Simulation summary

crystal & symmetry & case & method & remark & calculated band-gap energy [eV] & expt. \\
\hline
NdRu2Ge2 & I4/mmm, no. 139 & - & DFT (PBEsol) & 4f levels left out & 0.00 & - \\
silicon monotelluride (SiTe) & Cmc21, no. 36 & 2D sheet, 1 layer & HSE06+D3 & - & 1.17 & bulk SiTe (amorphous): optical gap = 1.24 eV (mobility edge to mobility edge transition, pump-probe reflectivity) \\
TeSe2 & C2/m, no. 12 & 2D sheet, 1 layer & GW (G0W0 from r2SCAN) & - & 2.63 & - \\
La4In2O(100) surface & I4/mmm, no. 139 & 9.8 Å film & HSE03 & - & 0.00 & - \\
HgCd2 & I4/mmm & (001) surface, 17.3 Å film & HSE06 hybrid DFT & - & 0.00 & - \\
Sc3Ru2Ir(10-10) surface & P-3m1, no. 164 & 11.7 Å film & HSEsol & - & 0.00 & - \\
LuBiO3 & R3c, no. 161 & - & BEEF-vdW & - & 3.35 & - \\
RbLiBr2 & Immm, no. 71 & - & HSE06 hybrid DFT & - & 5.39 & - \\
SbGaTe3 & P21/m, no. 11 & 2D sheet, 1 layer & DFT-LDA & - & 0.21 & - \\
MgZn3S2Se2 & Pmm2, no. 25 & - & r2SCAN meta-GGA & - & 2.40 & - \\
Ta5Mo & Cmmm, no. 65 & - & HSE06 hybrid DFT & - & 0.00 & - \\
ScZr2Bi(001) surface & Cmcm, no. 63 & 6.4 Å film & HSE06 hybrid DFT & - & 0.00 & - \\
CdHgZn3Te5 & R3m & (11-20) surface, 6.6 Å film & BEEF-vdW & - & 1.37 & - \\
Sc5CuZn4(101) surface & P4/mmm, no. 123 & 9.6 Å film & HSE06 hybrid DFT & - & 0.00 & - \\
BiI2Br & P1, no. 1 & - & r2SCAN meta-GGA & - & 2.75 & - \\
Ti3AuAl2(110) surface & P4/mmm, no. 123 & 8.0 Å film & HSE06 hybrid DFT & - & 0.00 & - \\